{"formula": "Hf2Ni2Si3", "sg": "Cmcm", "case": "(010) surface, no spin", "xc": "r²SCAN", "E_vac − EF [eV]": 4.37}
{"formula": "K₅Sb₂P₂", "sg": "C2/m, No. 12", "xc": "r²SCAN", "plasma frequency for light polarized along a [eV]": 0.44, "plasma frequency for light polarized along b [eV]": 1.91, "c-axis plasma frequency [eV]": 0.62}
{"formula": "BiSc₃Te₂", "sg": "R3̄m, No. 166", "xc": "r2SCAN+D4", "intermediate principal plasma energy normalized to the largest": 0.93, "planar-surface αs [%]": 60}
{"formula": "Hg2Ge2AsP3", "sg": "C2", "case": "temperature: 300, mass of: Hg, mass: 24.3", "xc": "Boltzmann equation in r2SCAN, with Hg's mass set to 24.3", "average phonon linewidth-to-frequency ratio at room temperature from the r2SCAN Boltzmann transport equation with the mass of one element modified [%]": 2.40, "relative coherence contribution to the lattice thermal conductivity at room temperature (BTE, r2SCAN, one element's mass changed) [%]": 2.00, "four-phonon contribution to the total scattering rate of heat-carrying phonons at room temperature with one element's mass modified (BTE, r2SCAN) [%]": 16.0, "Λ50 at room temperature (phonon BTE, r2SCAN, mass of one element changed) [nm]": 97.8}